crystal & method & remark & transition-state energy relative to the adsorbed reactant [eV] \\
\hline
θ-CuAl$_2$(001), Al-terminated: cyclo[CCHCHCHCH]* → cyclo[CCCHCHCH]* + H* & rev-vdW-DF2 & this method missed its lab check; the surface itself rearranges & 1.33 \\